Computed values

With GLLB-SC, we obtain for CaPbHfTiO6 in Pm (at 6 GPa) (remark: doubtful) a hole mass (harmonic mean over directions) of 0.976 m_e.
Calculations on Ru2Ge3 in P-4c2, No. 116 with PW91 yield an electron effective mass of 1.96 electron masses.
Calculations on La2HgPbSi2 in Imm2 (+0.75% uniaxial strain along [100]) with PBEsol yield a volume of 25.3 Å³ per atom.
Calculations on Ru2PdNiSi8 in P2/m with PET-OMat-S (machine-learned potential) yield a volume of 15.0 Å³ per atom.